Calculated properties

DD-PBE0 predicts that amorphous In-Sn oxide (In:Sn = 9:1) (remark: a learned potential made the glass; not checked against measurements; larger cells give narrower gaps) has a calculated E<sub>g</sub> including tail states of 2.55 eV.
TASK gives amorphous In-Ga-Zn-O (In:Ga:Zn = 1:3:2) (remark: a learned potential made the glass; this method's gaps are too narrow, to judge by measurements; larger cells give narrower gaps) a calculated E<sub>g</sub> including tail states of 2.71 eV.
HISS gives amorphous InGaZnO4 of low density (5.53 g/cm³) (remark: a learned potential made the glass; larger cells give narrower gaps) a calculated E<sub>g</sub> including tail states of 3.42 eV.
HSE06 predicts that amorphous In-Ga-Zn-O (In:Ga:Zn = 1:3:6) (remark: a learned potential made the glass; this method's gaps are too narrow, to judge by measurements; larger cells give narrower gaps) has a calculated E<sub>g</sub> including tail states of 2.63 eV.
TASK predicts that amorphous In-Sn-Zn-O (In:Sn:Zn = 3:1:2) (remark: a learned potential made the glass; not checked against measurements; this method's gaps are too narrow, to judge by measurements on In-Ga-Zn oxides; larger cells give narrower gaps) has a calculated E<sub>g</sub> including tail states of 1.89 eV.
DD-RSH-CAM (Thomas-Fermi range) gives amorphous In-Ga-Zn-O (In:Ga:Zn = 4:1:1) (remark: a learned potential made the glass; this method's gaps are too wide, to judge by measurements; larger cells give narrower gaps) a calculated E<sub>g</sub> including tail states of 3.70 eV.
DD-PBE0 gives amorphous In_2Al_1O_x (remark: a learned potential made the glass; not checked against measurements; larger cells give narrower gaps) a calculated E<sub>g</sub> including tail states of 3.70 eV.
HISS gives amorphous Al-Sn-Zn oxide (Al:Sn:Zn = 1:2:4) (remark: a learned potential made the glass; not checked against measurements; larger cells give narrower gaps) a calculated E<sub>g</sub> including tail states of 3.60 eV.
PBEsol on r2SCAN+rVV10 cells predicts that AlN in the amorphous state (remark: a learned potential made the glass) has a calculated bandgap including band-tail states of 2.27 eV.
HSE06 on r2SCAN+rVV10 cells predicts that GeO<sub>2</sub> in the amorphous state (remark: a learned potential made the glass) has a calculated bandgap including band-tail states of 5.33 eV.
HSE06 gives amorphous In_1Ga_1O_x (remark: a learned potential made the glass; this method's gaps are too narrow, to judge by measurements; larger cells give narrower gaps) a calculated E<sub>g</sub> including tail states of 2.66 eV.
r2SCAN+rVV10 predicts that amorphous SiOₓ with x = 1.75 (remark: the glass is a bond-switching model) has a calculated bandgap including band-tail states of 4.83 eV.
PBEsol on r2SCAN+rVV10 cells predicts that organosilicate glass (SiCOH) with one methyl group to each Si (remark: the glass is a bond-switching model) has a calculated bandgap including band-tail states of 5.47 eV.
DD-PBE0 predicts that amorphous In_1Zn_5O_x (remark: a learned potential made the glass; larger cells give narrower gaps) has a calculated E<sub>g</sub> including tail states of 2.76 eV.
DD-PBE0 gives amorphous In-Al-Zn-O (In:Al:Zn = 3:1:2) (remark: a learned potential made the glass; not checked against measurements; larger cells give narrower gaps) a calculated E<sub>g</sub> including tail states of 3.38 eV.